When Hf5TiC6 in C2/m is calculated with r2SCAN meta-GGA, the perceptual lightness L* is 72, the colour parameter a* is 1, the CIE 1976 b* coordinate is 5 and the chroma in the CIE L*a*b* colour space is 5. When W3Si4 in No. 139 is calculated with r2SCAN meta-GGA, the perceptual lightness L* is 76, the colour parameter a* is 1, the CIE 1976 b* coordinate is 3 and the chroma in the CIE L*a*b* colour space is 3. When Y2Ru2In3 in No. 12 is calculated with r2SCAN meta-GGA, the ħω_p is 3.28 eV, the root-mean-square Fermi velocity is 3.99 ×10⁵ m/s, the product of electrical resistivity ρ and carrier mean free path λ is 19.7 ×10⁻¹⁶ Ω m², the minimum plasma energy ħω_p is 2.84 eV, the max. plasma freq. is 3.69 eV and the best-axis ρλ is 16.5 ×10⁻¹⁶ Ω m². We ran r2SCAN meta-GGA on Ni3Cu in No. 166 and found that its ħω_p is 6.05 eV, its root-mean-square Fermi velocity is 3.86 ×10⁵ m/s, its product of electrical resistivity ρ and carrier mean free path λ is 6.39 ×10⁻¹⁶ Ω m², its minimum plasma energy ħω_p is 5.83 eV, its max. plasma freq. is 6.48 eV and its best-axis ρλ is 5.45 ×10⁻¹⁶ Ω m².